Relaxed structures from a DFT study of Mo on Al's site near the interface of amorphous Al2O3 on monolayer MoS2

They can include metastable forms and reference structures, such as a clean host or a free molecule. Learned potentials proposed many of the starting structures, and made any amorphous part.

A periodic cell (Al59H8Mo17O94S32, charge -1), relaxed in r2SCAN+rVV10:
210
Lattice="12.6898 0 0 0 10.9897 0 0 0 19.6064" pbc="T T T"
S 1.243 1.119 1.647
S 4.4 1.124 1.616
S 7.559 1.129 1.609
S 10.743 1.14 1.597
S 2.841 3.917 1.624
S 5.98 3.887 1.61
S 9.15 3.887 1.586
S 12.34 3.911 1.591
S 7.547 6.634 1.619
S 10.743 6.647 1.591
S 1.245 6.656 1.641
S 5.97 9.37 1.635
S 9.142 9.379 1.602
S 12.344 9.363 1.647
S 4.399 6.643 1.705
S 2.826 9.359 1.656
Mo 10.747 2.982 3.146
Mo 9.161 5.719 3.14
Mo 2.825 0.213 3.187
Mo 5.984 0.211 3.183
Mo 9.158 0.223 3.157
Mo 12.316 0.226 3.169
Mo 1.242 2.991 3.151
Mo 4.412 2.962 3.174
Mo 7.57 2.971 3.155
Mo 2.802 5.73 3.219
Mo 5.985 5.686 3.202
Mo 12.33 5.739 3.16
Mo 1.227 8.461 3.214
Mo 4.426 8.476 3.237
Mo 7.565 8.474 3.174
Mo 10.728 8.472 3.164
S 4.402 1.133 4.734
S 7.58 1.143 4.718
S 1.208 1.162 4.696
S 10.736 1.162 4.712
S 2.821 3.881 4.72
S 5.991 3.855 4.742
S 9.163 3.893 4.702
S 12.345 3.899 4.687
S 7.582 6.625 4.706
S 10.725 6.639 4.703
S 9.151 9.389 4.723
S 12.305 9.392 4.737
S 1.201 6.634 4.771
S 2.817 9.388 4.765
S 6.009 9.391 4.775
S 4.417 6.638 5.037
H 1.821 10.93 6.541
H 8.272 6.892 6.693
H 8.585 1.456 6.899
H 2.899 2.49 7.246
O 11.096 3.605 7.276
Mo 4.234 6.651 7.258
O 1.947 2.779 7.372
O 1.988 0.081 7.482
O 9.094 1.611 7.703
O 4.525 2.262 7.73
O 11.353 6.597 7.741
O 8.437 6.938 7.659
O 10.454 9.23 7.694
O 12.082 0.772 7.798
O 3.568 4.88 7.76
O 6.106 5.105 7.769
O 2.998 7.933 7.789
O 0.621 8.91 7.918
Al 10.83 2.07 7.957
O 0.81 5.504 8.056
Al 11.762 4.879 8.191
Al 10.015 7.664 8.215
Al 11.882 9.995 8.233
Al 1.023 1.494 8.252
Al 4.985 3.849 8.31
Al 0.281 7.208 8.292
O 5.731 7.632 8.263
Al 2.002 4.282 8.389
Al 2.403 9.535 8.381
Al 6.97 6.381 8.548
O 4.336 10.164 8.453
Al 4.982 0.851 8.652
O 6.646 1.277 9.099
O 0.252 2.966 9.219
Al 5.284 8.938 9.349
Al 8.394 1.571 9.39
O 1.954 1.225 9.724
O 10.422 2.079 9.712
O 11.302 4.867 9.902
O 9.866 7.355 9.916
O 2.554 3.923 10.016
O 12.637 7.423 10.013
O 11.879 10.11 10.024
O 5.155 3.753 10.093
O 9.099 0.125 10.155
O 2.009 9.729 10.165
O 7.346 6.354 10.263
O 6.651 9.519 10.276
O 4.577 0.942 10.412
O 3.389 6.381 10.518
Al 1.483 2.69 10.609
O 7.807 2.745 10.614
Al 11.561 3.192 10.658
Al 10.84 0.394 10.766
Al 5.957 2.204 10.776
Al 11.262 6.455 10.763
Al 2.942 0.324 10.882
O 4.451 8.748 10.892
Al 0.367 8.96 10.893
Al 3.778 4.777 11.04
Al 7.992 10.233 11.142
Al 8.697 7.287 11.327
O 12.196 1.396 11.364
Al 3.17 7.725 11.566
Al 6.577 5.761 11.733
O 0.342 3.492 11.782
Al 5.446 10.027 11.797
O 8.946 8.96 11.868
O 10.344 3.578 12.043
O 6.817 0.28 12.051
O 2.325 1.85 12.097
Al 8.6 3.281 12.062
O 9.953 6.286 12.08
O 1.511 8.134 12.137
O 5.067 5.15 12.301
O 12.305 5.878 12.257
O 11.802 8.591 12.313
O 3.732 10.583 12.368
O 10.328 10.978 12.492
O 5.641 2.468 12.561
O 7.458 4.479 12.644
O 2.632 4.552 12.602
O 7.482 6.941 12.699
Al 0.448 1.785 12.839
Al 0.77 4.635 13.078
Al 10.695 5.028 13.076
Al 0.207 7.35 13.127
Al 10.329 9.286 13.079
O 8.542 1.963 13.197
O 5.983 9.123 13.233
O 3.745 7.322 13.303
O 1.118 0.215 13.647
Al 6.81 1.401 13.596
Al 2.936 2.893 13.576
Al 10.054 1.23 13.684
Al 5.821 3.986 13.662
Al 2.874 0.013 13.797
Al 3.147 5.775 13.973
O 11.74 1.72 14.075
O 1.211 3.037 14.112
Al 7.859 5.872 14.067
O 1.312 6.066 14.123
Al 4.647 8.539 14.192
O 11.933 4.513 14.301
O 9.374 4.912 14.29
O 4.074 4.046 14.466
O 9.197 8.805 14.486
O 3.447 1.464 14.621
O 11.831 7.322 14.654
O 6.666 0.078 14.804
O 6.591 2.776 14.796
O 6.304 5.416 14.779
Al 7.216 9.301 14.775
O 11.431 9.926 14.846
O 3.402 9.691 14.883
Al 0.003 0.132 15.015
O 9.509 0.607 15.196
Al 12.34 2.995 15.375
O 5.751 8.415 15.535
Al 12.475 5.814 15.658
O 8.21 6.722 15.685
Al 9.863 7.312 15.745
O 3.384 6.042 15.788
Al 9.644 4.511 16.025
Al 12.283 8.553 15.966
Al 9.76 9.979 16.022
O 0.906 9.784 16.053
O 0.265 1.443 16.221
O 10.545 2.986 16.226
Al 4.142 4.499 16.232
Al 3.8 1.601 16.376
O 10.737 5.846 16.379
O 7.977 9.796 16.434
O 0.412 4.286 16.471
Al 2.615 9.704 16.465
Al 6.789 0.193 16.642
Al 6.748 2.923 16.563
Al 6.83 5.68 16.57
O 0.699 7.172 16.609
Al 9.581 1.567 16.668
O 10.645 8.534 16.749
O 3.076 3.175 16.799
O 8.068 4.295 16.763
O 5.454 1.489 16.86
O 5.636 4.262 17.022
O 7.887 1.611 17.122
Al 2.376 6.788 17.091
O 2.73 0.369 17.184
Al 5.305 8.249 17.222
O 3.37 8.319 17.292
O 10.295 0.165 17.465
Al 1.704 3.993 17.612
Al 1.08 0.957 17.684
O 6.075 6.817 17.672
O 5.675 9.969 17.706
H 11.093 0.014 18.015
O 2.372 5.457 18.183
H 5.17 10.419 18.392
O 0.049 10.877 18.533
O 1.223 2.54 18.557
H 0.824 2.603 19.436
H 0.172 10.395 19.355

A periodic cell (Al59H8Mo17O94S32, charge +2, net moment 1 μB), relaxed in r2SCAN+rVV10:
210
Lattice="12.6898 0 0 0 10.9897 0 0 0 19.6064" pbc="T T T"
S 3.436 1.753 1.502
S 6.603 1.755 1.497
S 9.77 1.752 1.515
S 1.831 4.501 1.511
S 5.015 4.499 1.498
S 8.182 4.5 1.496
S 11.359 4.502 1.496
S 3.44 7.24 1.492
S 6.599 7.247 1.502
S 0.255 7.255 1.484
S 9.763 7.259 1.498
S 1.863 9.99 1.529
S 5.025 9.99 1.499
S 8.184 9.996 1.505
S 11.33 10.003 1.52
S 0.217 1.758 1.587
Mo 1.845 6.341 3.049
Mo 11.36 6.338 3.042
Mo 1.851 0.847 3.067
Mo 5.02 0.836 3.054
Mo 8.178 0.837 3.063
Mo 11.34 0.83 3.095
Mo 0.246 3.608 3.088
Mo 3.43 3.586 3.059
Mo 6.598 3.584 3.059
Mo 9.771 3.597 3.059
Mo 5.016 6.326 3.06
Mo 8.182 6.33 3.053
Mo 0.238 9.076 3.053
Mo 3.448 9.063 3.058
Mo 6.606 9.077 3.064
Mo 9.764 9.085 3.072
S 0.258 1.763 4.64
S 3.444 1.751 4.606
S 6.596 1.754 4.619
S 9.753 1.769 4.624
S 1.848 4.52 4.623
S 5.013 4.495 4.623
S 8.183 4.503 4.618
S 11.345 4.534 4.61
S 0.255 7.248 4.606
S 3.43 7.24 4.619
S 6.601 7.243 4.621
S 9.775 7.245 4.605
S 1.838 9.977 4.578
S 5.019 9.996 4.619
S 8.18 9.998 4.63
S 11.356 9.985 4.634
H 2.196 10.626 6.527
H 8.651 6.873 6.727
H 9.332 1.992 7.089
H 3.452 2.41 7.304
O 2.485 2.705 7.381
O 11.52 3.596 7.377
O 2.479 10.899 7.42
O 8.731 6.87 7.695
O 10.7 9.227 7.69
O 12.542 0.686 7.846
O 4.916 2.033 7.783
O 11.792 6.676 7.767
O 9.681 1.704 7.94
O 0.921 8.924 7.945
Al 1.558 1.328 8.142
O 6.824 4.497 8.127
Al 11.505 2.12 8.245
Al 12.091 4.981 8.178
O 1.185 5.384 8.193
Al 10.363 7.645 8.239
Al 12.157 9.938 8.231
O 2.931 7.58 8.326
Al 0.862 7.174 8.391
O 4.746 9.919 8.368
Al 5.461 3.535 8.505
O 4.019 4.825 8.472
Al 2.679 9.385 8.457
Al 2.205 4.015 8.606
Al 7.357 6.047 8.585
O 5.882 7.148 8.573
Al 5.322 0.609 8.707
O 0.716 2.788 9.106
O 6.997 0.944 9.191
Al 5.777 8.779 9.235
Al 8.691 1.431 9.396
Mo 4.121 6.5 9.424
O 2.473 1.051 9.655
O 11.593 4.954 9.903
O 11.098 2.018 10.019
O 10.196 7.413 9.965
O 12.155 9.983 10.033
O 0.342 7.356 10.105
O 9.541 0.099 10.199
O 5.382 2.994 10.249
O 2.688 3.707 10.311
O 7.866 6.201 10.265
O 7.055 9.314 10.29
O 2.373 9.529 10.301
O 4.999 0.338 10.588
O 4.772 8.365 10.649
Al 1.589 2.277 10.664
O 8.12 2.546 10.673
O 2.964 6.634 10.743
Al 11.701 3.473 10.818
Al 11.355 0.357 10.855
O 5.261 5.487 10.868
Al 11.537 6.558 10.868
Al 3.223 0.138 10.959
Al 6.418 1.702 10.999
Al 0.558 8.905 10.986
Al 4.223 4.034 11.076
Al 8.401 10.154 11.092
Al 8.952 7.242 11.334
O 0.358 0.923 11.418
Al 6.838 5.675 11.58
Al 3.273 8.234 11.699
Al 5.8 9.873 11.664
O 0.509 3.282 11.825
O 7.184 0.19 11.988
O 9.183 8.895 11.982
Al 8.773 3.204 12.139
O 10.492 3.631 12.11
O 2.761 1.582 12.158
O 10.145 6.273 12.162
O 12.447 5.684 12.319
O 11.923 8.278 12.254
O 1.637 8.331 12.411
O 3.839 10.008 12.354
O 10.776 10.856 12.538
O 7.414 4.31 12.614
O 7.616 6.81 12.694
O 5.959 2.179 12.778
O 3.779 4.253 12.767
Al 0.853 1.564 12.989
Al 0.485 7.161 13.131
O 4.096 7.273 13.146
Al 10.606 9.13 13.128
O 8.884 1.819 13.202
Al 0.848 4.407 13.174
Al 10.854 5.037 13.178
O 6.26 9.074 13.175
Al 10.376 1.08 13.731
Al 7.228 1.175 13.726
Al 3.422 2.614 13.69
O 1.738 5.849 13.7
O 1.394 0.029 13.813
Al 3.481 5.75 13.783
Al 3.101 10.663 13.819
O 1.639 2.951 14.036
Al 6.161 3.583 14.017
O 12.036 1.649 14.088
Al 7.964 5.778 14.089
Al 4.982 8.415 14.148
O 9.466 4.763 14.297
O 12.141 4.368 14.411
O 3.761 1.065 14.61
O 9.46 8.576 14.551
O 12.246 7.073 14.686
O 6.467 5.188 14.809
Al 7.556 9.103 14.821
O 4.57 3.381 14.858
O 3.653 9.39 14.912
O 11.692 9.709 14.858
O 7.021 10.841 14.871
O 7.178 2.521 14.976
Al 0.288 10.866 15.142
O 9.791 0.436 15.228
Al 12.453 2.794 15.509
O 6.07 8.224 15.497
O 3.679 5.787 15.557
O 8.303 6.547 15.742
Al 12.553 5.6 15.851
Al 9.902 7.194 15.927
Al 9.743 4.331 16.038
Al 12.554 8.291 15.989
O 1.156 9.517 16.123
Al 10.084 9.818 16.074
O 0.49 1.254 16.27
Al 4.105 1.362 16.336
O 10.708 2.831 16.251
Al 4.242 4.248 16.432
O 10.822 5.696 16.404
Al 2.884 9.468 16.495
O 8.311 9.578 16.507
O 0.556 4.073 16.59
Al 9.816 1.371 16.738
Al 6.963 5.431 16.654
O 0.975 6.855 16.665
Al 7.088 10.952 16.731
Al 6.992 2.688 16.753
O 3.199 2.787 16.843
O 10.927 8.33 16.789
O 5.745 1.254 16.892
O 8.252 4.125 16.9
Al 2.716 6.532 16.907
O 5.825 4.021 17.124
O 3.017 0.116 17.182
Al 5.556 8.045 17.184
O 3.644 8.05 17.242
O 8.161 1.373 17.289
O 10.643 10.983 17.465
Al 1.923 3.702 17.635
Al 1.413 0.777 17.701
O 6.228 6.6 17.703
O 5.947 9.733 17.712
O 2.966 5.077 17.832
H 11.418 10.832 18.055
H 5.468 10.149 18.441
O 1.445 2.321 18.635
O 0.342 10.724 18.556
H 0.59 10.125 19.262
H 0.833 2.301 19.403

A periodic cell (Al59H8Mo17O94S32, charge +2, net moment 1 μB), relaxed in r2SCAN+rVV10:
210
Lattice="12.6898 0 0 0 10.9897 0 0 0 19.6064" pbc="T T T"
S 3.74 1.622 1.529
S 6.91 1.621 1.532
S 10.078 1.62 1.541
S 2.145 4.372 1.536
S 5.326 4.363 1.524
S 8.494 4.365 1.526
S 11.669 4.37 1.521
S 0.563 7.125 1.512
S 3.75 7.107 1.511
S 6.91 7.113 1.526
S 10.068 7.125 1.521
S 2.161 9.862 1.541
S 5.332 9.864 1.52
S 8.492 9.865 1.529
S 0.533 1.627 1.606
S 11.635 9.864 1.552
Mo 2.159 0.712 3.094
Mo 5.323 0.702 3.086
Mo 8.49 0.702 3.092
Mo 11.65 0.697 3.115
Mo 0.559 3.476 3.111
Mo 3.74 3.454 3.087
Mo 6.909 3.452 3.09
Mo 10.084 3.463 3.089
Mo 2.154 6.211 3.073
Mo 5.325 6.191 3.082
Mo 8.495 6.195 3.081
Mo 11.665 6.21 3.065
Mo 0.549 8.945 3.083
Mo 3.757 8.933 3.073
Mo 6.912 8.948 3.084
Mo 10.067 8.947 3.099
S 3.745 1.62 4.642
S 10.072 1.632 4.65
S 2.159 4.395 4.644
S 5.322 4.365 4.648
S 8.496 4.369 4.649
S 11.662 4.409 4.627
S 0.561 7.114 4.635
S 3.744 7.11 4.636
S 6.91 7.113 4.64
S 10.079 7.112 4.638
S 2.159 9.839 4.604
S 5.324 9.858 4.639
S 0.561 1.628 4.662
S 6.904 1.62 4.652
S 8.484 9.862 4.657
S 11.66 9.85 4.661
H 2.195 10.791 6.5
H 8.224 6.936 6.782
H 8.685 1.567 7.024
O 11.31 3.438 7.261
H 3.196 2.381 7.359
O 2.228 2.7 7.365
O 2.158 10.922 7.465
O 11.395 6.409 7.732
O 8.455 6.86 7.723
O 10.378 9.094 7.745
O 12.21 0.643 7.83
O 9.233 1.53 7.812
O 0.466 8.791 7.809
O 4.698 2.179 7.893
Al 10.981 1.952 7.996
O 6.668 4.581 8.048
O 2.829 7.815 7.972
O 5.273 10.154 8.028
O 0.967 5.402 8.074
Al 1.19 1.421 8.181
Al 11.917 4.711 8.208
O 3.843 4.994 8.172
Al 0.281 7.063 8.246
Al 10.066 7.494 8.253
Al 11.782 9.902 8.253
Al 2.038 9.392 8.354
Al 5.242 3.731 8.455
Al 2.155 4.146 8.452
O 5.799 7.245 8.474
Al 5.333 0.759 8.69
Al 7.178 6.05 8.694
Mo 3.955 6.803 8.943
Al 5.743 8.945 9.127
O 0.481 2.89 9.191
O 6.858 1.361 9.369
Al 8.667 1.569 9.541
O 2.129 1.105 9.646
O 10.64 1.981 9.772
O 11.474 4.721 9.925
O 9.982 7.177 9.966
O 0.047 7.284 9.984
O 11.92 9.951 10.044
O 2.737 3.766 10.075
O 1.955 9.606 10.1
O 9.294 0.055 10.243
O 4.365 8.403 10.199
O 5.341 3.61 10.275
O 4.716 0.377 10.43
O 7.475 6.262 10.431
O 6.841 9.428 10.364
Al 1.657 2.509 10.622
O 3.545 6.163 10.601
Al 11.765 3.093 10.727
Al 2.957 0.103 10.804
Al 11.028 0.291 10.847
O 8.173 2.793 10.756
Al 11.401 6.291 10.805
Al 6.421 2.282 10.921
Al 0.379 8.795 10.922
Al 3.991 4.459 11.17
Al 8.23 10.121 11.233
O 12.45 1.247 11.368
Al 8.875 7.165 11.433
Al 5.666 10.271 11.588
Al 3.337 8.161 11.716
O 0.58 3.342 11.816
Al 6.739 5.726 11.938
O 7.109 0.317 12.028
O 9.15 8.842 11.967
O 2.543 1.592 12.072
O 1.625 8.025 12.079
O 10.636 3.471 12.152
O 10.121 6.126 12.152
O 3.534 10.019 12.173
Al 8.894 3.267 12.264
O 12.497 5.718 12.285
O 5.189 5.121 12.447
O 11.951 8.393 12.361
O 5.884 2.358 12.639
O 2.902 4.283 12.611
O 10.559 10.849 12.578
O 7.628 4.396 12.757
Al 0.671 1.623 12.878
O 7.678 6.891 12.88
O 5.89 9.197 12.896
Al 1.041 4.474 13.123
Al 10.975 4.933 13.167
Al 0.459 7.163 13.153
O 3.984 7.319 13.169
Al 10.559 9.153 13.171
O 8.821 1.875 13.313
Al 3.202 2.699 13.636
O 1.3 0.041 13.667
Al 7.118 1.243 13.683
Al 3.037 10.766 13.706
Al 10.304 1.092 13.793
Al 6.059 3.818 13.831
Al 3.559 5.662 13.813
O 1.681 5.946 13.988
O 11.984 1.587 14.125
O 1.471 2.852 14.136
Al 4.956 8.471 14.103
Al 8.111 5.752 14.185
O 12.227 4.389 14.38
O 9.618 4.751 14.355
O 3.759 1.193 14.499
O 4.329 3.838 14.532
O 9.487 8.623 14.597
O 12.136 7.129 14.713
O 3.664 9.53 14.829
O 7.092 10.815 14.821
O 6.862 2.58 14.88
O 6.568 5.254 14.874
O 11.685 9.753 14.908
Al 7.716 9.091 15.014
Al 0.253 10.954 15.072
O 9.81 0.449 15.314
Al 12.593 2.827 15.43
O 6.126 8.28 15.4
O 3.82 6.017 15.579
Al 12.688 5.627 15.772
O 8.466 6.586 15.794
Al 10.115 7.161 15.901
Al 12.592 8.356 16.001
Al 9.873 4.343 16.103
O 1.188 9.596 16.058
Al 10.142 9.854 16.172
O 0.536 1.273 16.26
Al 4.118 1.378 16.275
O 10.807 2.841 16.29
Al 4.285 4.409 16.356
Al 2.907 9.539 16.415
O 10.974 5.679 16.47
O 0.66 4.107 16.551
O 1.021 6.948 16.634
O 8.355 9.64 16.616
Al 7.11 0.026 16.699
Al 6.98 2.745 16.653
O 3.31 2.881 16.687
Al 7.036 5.474 16.651
O 5.746 1.276 16.846
Al 9.865 1.426 16.782
O 8.298 4.127 16.84
O 10.985 8.367 16.845
Al 2.756 6.632 16.878
O 3.055 0.173 17.128
O 5.836 4.073 17.061
Al 5.579 8.089 17.106
O 8.163 1.453 17.213
O 3.68 8.161 17.209
O 10.654 0.046 17.57
Al 2.026 3.728 17.557
O 5.959 9.778 17.64
Al 1.443 0.781 17.67
O 6.285 6.672 17.659
O 3.019 5.139 17.764
H 11.438 10.89 18.139
H 5.408 10.211 18.302
O 1.612 2.336 18.58
O 0.438 10.729 18.59
H 0.724 10.119 19.273
H 1.084 2.335 19.404

A periodic cell (Al59H8Mo17O94S32, net moment 1 μB), relaxed in r2SCAN+rVV10:
210
Lattice="12.6898 0 0 0 10.9897 0 0 0 19.6064" pbc="T T T"
S 3.748 1.667 1.542
S 6.916 1.667 1.545
S 5.331 4.408 1.542
S 8.501 4.412 1.542
S 11.675 4.417 1.538
S 3.756 7.148 1.531
S 0.57 7.168 1.53
S 6.917 7.156 1.544
S 10.075 7.169 1.539
S 5.34 9.907 1.53
S 8.499 9.91 1.543
S 0.54 1.672 1.624
S 10.082 1.668 1.553
S 2.151 4.415 1.551
S 2.165 9.905 1.56
S 11.639 9.905 1.568
Mo 5.328 0.744 3.095
Mo 8.495 0.748 3.101
Mo 11.646 0.736 3.125
Mo 2.169 0.757 3.106
Mo 0.564 3.526 3.123
Mo 3.743 3.497 3.1
Mo 6.916 3.5 3.101
Mo 10.088 3.509 3.101
Mo 5.333 6.234 3.098
Mo 8.499 6.239 3.094
Mo 2.158 6.252 3.089
Mo 11.672 6.254 3.081
Mo 0.548 8.985 3.098
Mo 3.769 8.975 3.084
Mo 6.917 8.992 3.095
Mo 10.071 8.992 3.111
S 11.668 4.452 4.638
S 0.569 7.157 4.648
S 3.75 7.156 4.649
S 10.085 7.157 4.649
S 2.166 9.884 4.613
S 5.333 9.903 4.644
S 0.564 1.669 4.665
S 3.753 1.663 4.65
S 6.91 1.665 4.658
S 10.076 1.678 4.657
S 2.166 4.435 4.655
S 5.329 4.407 4.657
S 8.502 4.414 4.659
S 6.917 7.159 4.652
S 8.489 9.909 4.664
S 11.662 9.895 4.67
H 2.141 10.75 6.543
H 8.301 6.872 6.76
H 8.697 1.555 7.005
O 11.281 3.466 7.292
H 3.139 2.339 7.353
O 2.178 2.67 7.383
O 2.136 10.897 7.509
O 11.505 6.464 7.739
O 8.517 6.795 7.703
O 12.168 0.64 7.845
O 9.227 1.53 7.807
O 0.371 8.852 7.819
O 10.287 9.116 7.76
O 4.679 2.178 7.865
Al 10.973 1.974 8.019
O 5.236 10.162 7.982
O 6.693 4.555 8.066
O 3.88 4.943 8.059
O 0.974 5.322 8.052
Al 1.153 1.397 8.224
Al 11.931 4.753 8.193
Al 0.486 7.076 8.239
Al 10.123 7.481 8.228
O 2.438 7.65 8.154
Al 11.705 9.908 8.262
Al 5.235 3.733 8.422
Al 2.268 4.189 8.351
O 5.819 7.256 8.446
Al 1.954 9.37 8.405
Al 5.303 0.758 8.655
Al 7.183 6.055 8.656
Mo 3.961 6.802 8.95
Al 5.69 8.945 9.077
O 6.835 1.341 9.326
O 0.387 2.773 9.263
Al 8.631 1.557 9.524
O 2.187 1.154 9.646
O 10.579 1.966 9.789
O 11.495 4.711 9.921
O 10.014 7.148 9.943
O 2.68 3.866 10.05
O 0.098 7.279 9.993
O 1.863 9.689 10.142
O 11.842 9.926 10.062
O 4.294 8.525 10.165
O 9.237 0.049 10.262
O 5.288 3.583 10.26
O 6.784 9.415 10.326
O 4.72 0.423 10.421
O 7.495 6.233 10.405
Al 1.673 2.555 10.595
Al 11.767 3.054 10.696
O 3.598 6.26 10.71
Al 2.959 0.111 10.803
O 8.107 2.754 10.755
Al 11.444 6.285 10.773
Al 10.972 0.274 10.857
Al 6.342 2.211 10.9
Al 0.372 8.806 10.925
Al 3.975 4.505 11.151
Al 8.149 10.097 11.204
O 12.382 1.21 11.411
Al 8.886 7.121 11.381
Al 5.574 10.201 11.569
Al 3.362 8.01 11.674
O 0.572 3.309 11.825
Al 6.762 5.683 11.91
O 9.106 8.813 11.9
O 7.03 0.286 12.016
O 2.544 1.608 12.071
O 10.618 3.459 12.126
O 10.158 6.141 12.144
O 1.643 8.029 12.103
Al 8.881 3.215 12.232
O 3.602 10.034 12.171
O 12.523 5.707 12.286
O 5.218 5.087 12.441
O 11.951 8.387 12.37
O 5.852 2.346 12.639
O 2.896 4.295 12.608
O 10.522 10.802 12.594
O 7.649 4.365 12.755
O 7.704 6.848 12.85
Al 0.665 1.61 12.86
O 5.929 9.115 12.864
Al 1.037 4.458 13.119
Al 10.978 4.91 13.139
Al 10.487 9.095 13.08
Al 0.462 7.164 13.155
O 3.979 7.285 13.216
O 8.816 1.829 13.292
Al 3.204 2.687 13.614
O 1.32 0.028 13.658
Al 7.094 1.222 13.656
Al 3.06 10.752 13.7
Al 10.306 1.057 13.797
Al 6.053 3.811 13.807
Al 3.546 5.636 13.852
O 1.66 5.916 14.039
O 11.989 1.563 14.132
O 1.476 2.84 14.134
Al 4.976 8.451 14.091
Al 8.128 5.724 14.162
O 9.638 4.737 14.345
O 12.225 4.367 14.367
O 3.76 1.19 14.501
O 4.318 3.841 14.531
O 9.501 8.612 14.556
O 12.14 7.136 14.722
O 3.711 9.535 14.832
O 7.09 10.795 14.805
O 6.859 2.566 14.859
O 6.582 5.24 14.861
Al 7.733 9.074 14.997
O 11.71 9.768 15.006
Al 0.29 10.944 15.077
O 9.808 0.444 15.326
Al 12.612 2.812 15.421
O 6.143 8.268 15.396
O 3.822 6 15.61
Al 0.036 5.621 15.744
O 8.493 6.575 15.766
Al 10.153 7.138 15.865
Al 12.603 8.364 16.023
O 1.239 9.571 16.039
Al 9.899 4.33 16.088
Al 10.171 9.848 16.176
O 0.569 1.266 16.26
Al 4.125 1.37 16.273
O 10.825 2.826 16.297
Al 4.291 4.395 16.371
Al 2.947 9.531 16.418
O 0.683 4.097 16.538
O 11.004 5.658 16.453
Al 6.99 2.729 16.63
Al 7.058 5.459 16.63
O 1.031 6.942 16.647
O 8.373 9.627 16.594
Al 7.122 0.011 16.682
O 3.324 2.872 16.703
O 5.758 1.262 16.826
Al 9.875 1.416 16.791
O 8.316 4.111 16.814
Al 2.762 6.623 16.907
O 10.977 8.337 16.853
O 5.853 4.059 17.049
O 3.073 0.166 17.131
Al 5.601 8.072 17.102
O 8.168 1.442 17.204
O 3.705 8.147 17.213
O 10.65 0.038 17.59
Al 2.03 3.714 17.572
O 6.311 6.653 17.642
O 5.98 9.76 17.635
Al 1.459 0.767 17.68
O 3.022 5.125 17.786
H 11.445 10.885 18.147
H 5.509 10.151 18.383
O 0.455 10.672 18.548
O 1.608 2.321 18.587
H 0.702 10.2 19.348
H 1.123 2.306 19.443
